Calculated properties

Q: What does HSE06 on r²SCAN geometries give for an O atom (bonded to 2 In, 1 Ga and 1 Zn; 3.57 Å from the defect) at an O vacancy holding two H (charge +2; as one H on metal and a hydroxyl; the missing O was bonded to 1 In, 1 Ga and 1 Zn; nearest metals In at 2.0 Å, Ga at 2.0 Å, Zn at 2.5 Å, Zn at 2.9 Å and Ga at 2.9 Å) in amorphous InGaZnO4 quenched at 3 K/ps (remark: such values missed their lab check; a learned potential made the glass; the sign means little, as η is near 1)?
A: The ¹⁷O quadrupolar coupling constant C_Q is -2.34 MHz.

Task: estimate the HSE06 on r²SCAN geometries result for an O atom (bonded to 1 In, 1 Ga and 2 Zn; 3.04 Å from the defect) at an O vacancy holding two H (charge 0; as two H on metals; the missing O was bonded to 1 In, 1 Ga and 1 Zn; nearest metals Zn at 1.5 Å, Ga at 2.0 Å, In at 2.2 Å, Ga at 2.8 Å and Zn at 3.7 Å) in amorphous InGaZnO_x (In/Ga/Zn molar ratio 2/1/1) (remark: such values missed their lab check; a learned potential made the glass).
Answer: ¹⁷O quadrupolar coupling constant C_Q -2.45 MHz

Q: What does HSE06 on r²SCAN geometries give for an O atom (bonded to 3 In and 1 Zn; 3.36 Å from the defect) at an O vacancy (charge +2; the missing O was bonded to 1 In and 3 Zn; nearest metals Zn at 2.0 Å, In at 2.3 Å, Zn at 2.4 Å, Zn at 2.5 Å and In at 3.6 Å) in amorphous In-Ga-Zn oxide (In:Ga:Zn = 5:1:6) (remark: such values missed their lab check; a learned potential made the glass; the sign means little, as η is near 1)?
A: The ¹⁷O quadrupolar coupling constant C_Q is 2.53 MHz.

Q: What does LAK on r²SCAN geometries give for an O atom (bonded to 4 In; 3.48 Å from the defect) at an O vacancy (charge +2; the missing O was bonded to 3 In; nearest metals In at 2.5 Å, In at 2.7 Å, In at 2.8 Å, In at 2.9 Å and In at 3.6 Å) in In2O3 (amorphous) (remark: such values missed their lab check; a learned potential made the glass)?
A: The ¹⁷O quadrupolar coupling constant C_Q is 2.63 MHz.

Q: What does DFT (r2SCAN) give for an O atom (bonded to 4 In; 3.09 Å from the defect) at interstitial H (charge -1; as a hydroxyl; nearest metals In at 2.6 Å, In at 2.6 Å, Zn at 2.7 Å, In at 2.8 Å and In at 2.8 Å) in amorphous In-Ga-Zn oxide (In:Ga:Zn = 4:1:1) (remark: such values missed their lab check; a learned potential made the glass; metals trap two of the electrons, and in HSE06 such forms are almost never as stable as charge +1)?
A: The ¹⁷O quadrupolar coupling constant C_Q is 2.62 MHz and the EFG asymmetry parameter η is 0.49.

Q: What does LAK on r²SCAN geometries give for an O atom (bonded to 2 Ga and 1 Zn; 3.23 Å from the defect) at interstitial H (charge +1; as a hydroxyl; nearest metals In at 2.7 Å, Ga at 2.9 Å, In at 2.9 Å, Ga at 3.2 Å and Ga at 3.3 Å) in amorphous InGaZnO_x (In/Ga/Zn molar ratio 1/2/1) (remark: such values missed their lab check; a learned potential made the glass; includes a lasting rearrangement of the glass)?
A: The ¹⁷O quadrupolar coupling constant C_Q is 5.43 MHz.

Task: estimate the r²SCAN with semicore states result for an O atom (bonded to 4 In at 2.05 to 2.44 Å) in amorphous In-Zn mixed oxide with a molar In-to-Zn ratio of 2:1 (quenched sample no. 2, free of defects) (remark: such values missed their lab check; a learned potential made the glass).
Answer: ¹⁷O quadrupolar coupling constant C_Q 1.45 MHz

Task: estimate the HSE06 on r²SCAN geometries result for an O atom (bonded to 1 In, 1 Ga and 2 Zn at 1.87 to 2.31 Å) in amorphous InGaZnO_x (In/Ga/Zn molar ratio 5/1/3) (quenched sample no. 4, free of defects) (remark: such values missed their lab check; a learned potential made the glass).
Answer: ¹⁷O quadrupolar coupling constant C_Q 3.88 MHz

Q: What does HSE06 on r²SCAN geometries give for an O atom (neighbours Ga at 1.81 Å (which has 4 O), Ga at 1.81 Å (4 O); 2.89 Å from the defect) at an O vacancy (charge 0; the missing O was bonded to 3 Ga; nearest metals Ga at 1.4 Å, Ga at 1.5 Å, Ga at 2.3 Å, Ga at 3.2 Å and Ga at 3.6 Å) in Ga2O3 (amorphous) (remark: such values missed their lab check; a learned potential made the glass)?
A: The ¹⁷O quadrupolar coupling constant C_Q is 5.43 MHz and the EFG asymmetry parameter η is 0.73.

Task: estimate the DFT (r2SCAN) result for an O atom (bonded to 1 In and 3 Zn; 3.40 Å from the defect) at interstitial H (charge -1; as a hydroxyl; nearest metals Zn at 2.5 Å, Zn at 2.6 Å, In at 2.7 Å, Ga at 3.0 Å and Zn at 3.0 Å) in amorphous InGaZnO_x (In/Ga/Zn molar ratio 1/3/6) (remark: such values missed their lab check; a learned potential made the glass; it may ionize in a larger cell; metals trap two of the electrons, and in HSE06 such forms are almost never as stable as charge +1; includes a lasting rearrangement of the glass).
Answer: ¹⁷O quadrupolar coupling constant C_Q -2.59 MHz and EFG asymmetry parameter η 0.56

Q: What does DFT (r2SCAN) give for an O atom (bonded to 2 Ga and 1 Zn; 2.64 Å from the defect) at an O vacancy (charge +2; the missing O was bonded to 3 Ga; nearest metals Ga at 2.0 Å, Ga at 2.1 Å, Ga at 2.2 Å, Ga at 2.9 Å and Ga at 3.5 Å) in amorphous InGaZnO_x (In/Ga/Zn molar ratio 1/4/1) (remark: such values missed their lab check; a learned potential made the glass; includes a lasting rearrangement of the glass)?
A: The ¹⁷O quadrupolar coupling constant C_Q is 5.46 MHz and the EFG asymmetry parameter η is 0.46.

Task: estimate the HSE06 on r²SCAN geometries result for an O atom (bonded to 3 In and 1 Zn at 1.96 to 2.19 Å) in amorphous InGaZnO_x (In/Ga/Zn molar ratio 2/2/1) (quenched sample no. 3, free of defects) (remark: such values missed their lab check; a learned potential made the glass).
Answer: ¹⁷O quadrupolar coupling constant C_Q 2.85 MHz

Q: What does LAK on r²SCAN geometries give for an O atom (bonded to 2 In and 2 Zn at 1.92 to 2.20 Å) in amorphous InGaZnO_x (In/Ga/Zn molar ratio 2/1/2) (quenched sample no. 1, free of defects) (remark: such values missed their lab check; a learned potential made the glass)?
A: The ¹⁷O quadrupolar coupling constant C_Q is 3.26 MHz.

Task: estimate the DFT (r2SCAN) result for an O atom (bonded to 2 In and 2 Zn; 3.33 Å from the defect) at interstitial H (charge +1; as a hydroxyl; nearest metals Zn at 2.5 Å, Zn at 2.5 Å, Zn at 2.5 Å, Zn at 2.6 Å and Zn at 2.7 Å) in amorphous In-Zn mixed oxide with a molar In-to-Zn ratio of 1:3 (remark: such values missed their lab check; a learned potential made the glass).
Answer: ¹⁷O quadrupolar coupling constant C_Q 0.81 MHz and EFG asymmetry parameter η 0.89

Task: estimate the LAK on r²SCAN geometries result for an O atom (bonded to 2 In and 2 Ga; to 1 In and 2 Ga without the defect; 2.36 Å from the defect) at an O vacancy holding two H (charge +2; as one H on metal and a hydroxyl; the missing O was bonded to 3 In; nearest metals In at 2.0 Å, In at 2.2 Å, In at 2.2 Å, Ga at 3.0 Å and Zn at 3.1 Å) in amorphous In-Ga-Zn oxide (In:Ga:Zn = 4:2:3) (remark: such values missed their lab check; a learned potential made the glass).
Answer: ¹⁷O quadrupolar coupling constant C_Q 2.50 MHz

Q: What does HSE06 on r²SCAN geometries give for an O atom (neighbours Ga at 1.81 Å (which has 4 O), Zn at 2.04 Å (4 O), Zn at 2.14 Å (4 O), In at 2.15 Å (6 O); 2.49 Å from the defect) at interstitial H (charge -1; as H on metal; nearest metals Zn at 1.7 Å, Zn at 1.7 Å, Ga at 2.5 Å, Zn at 3.0 Å and Ga at 3.2 Å) in amorphous InGaZnO_x (In/Ga/Zn molar ratio 1/1/2) (remark: such values missed their lab check; a learned potential made the glass; usually not the lowest form at this charge; the sign means little, as η is near 1)?
A: The ¹⁷O quadrupolar coupling constant C_Q is -4.14 MHz and the EFG asymmetry parameter η is 0.98.